First-principles data

When a (10-10)-oriented surface of trigonal TiCrAlC in P-3m1, no. 164 (5.1 Å thick layer) is calculated with DFT (PBE) (remark: doubtful), the computed band gap is 0.0 eV.

Measurements on K3Sb (cubic, Fm-3m) find a band gap of 1.4 eV (p-type). We ran DFT (PBE) on a (110)-oriented surface of cubic potassium antimonide (5.9 Å thick layer) and found that its computed band gap is 0.2 eV.